Computed values

HSE06 gives a (110) slab of ScZr<sub>4</sub>Cu (P4/mmm) (d<sub>slab</sub> = 6.7 Å) (remark: doubtful: it includes the strain energy of another functional's geometry) a surface energy per unit area of 1.58 J/m². LAK gives a (110) slab of GaTaO<sub>4</sub> (gallium tantalate) (Pnc2) (d<sub>slab</sub> = 8.5 Å) (remark: doubtful: it includes the strain energy of another functional's geometry) a surface energy per unit area of 1.56 J/m². PBEsol predicts that the (010) surface of VO2 (Cmcm) (10.4 Å film) has a surface energy per unit area of 2.34 J/m². r2SCAN gives a (001) slab of Mn<sub>2</sub>Fe<sub>2</sub>Co<sub>3</sub> (I4/mmm) (d<sub>slab</sub> = 9.9 Å) a surface energy per unit area of 0.66 J/m². LDA predicts that a (100) slab of Y<sub>2</sub>InSn<sub>2</sub> (P4/mbm) (d<sub>slab</sub> = 15.4 Å) (remark: doubtful: it includes the strain energy of another functional's geometry) has a surface energy per unit area of 0.97 J/m². r2SCAN predicts that a (110) slab of delta-platinum dibismuthide (d<sub>slab</sub> = 8.6 Å) has a surface energy per unit area of 0.77 J/m². r2SCAN+D3(BJ) predicts that a (001) slab of RbNaMgO<sub>2</sub> (C2/c) (d<sub>slab</sub> = 9.3 Å) has a surface energy per unit area of 0.99 J/m². SevenNet-l3i5 (machine-learned potential) predicts that a (100) slab of SrPd<sub>2</sub>InSn (P4/nmm) (d<sub>slab</sub> = 7.0 Å) has a surface energy per unit area of 0.58 J/m².